Simulation summary

gaseous ZnCl(O2CH), name: chloro(formato)zinc by binary-encounter-Bethe (BEB) theory on G0W0 levels//ωB97X-D3(BJ) (remark: not checked against measurements) -> E(σ_max) for electron-impact ionization 93 eV